Computed values

At the TASK level, the hydrogen–oxygen-vacancy complex in the vicinity of the Si(001)–SiO2 interface (z = 0.5 Å into amorphous SiO2, with z = 0 at interface 1) (remark: one site in one model; shallow levels aren't counted) shows an equilibrium charge state at EF = E_VBM of Si of 1 e and a stable charge state with the Fermi level at the conduction band minimum of Si of -1 e.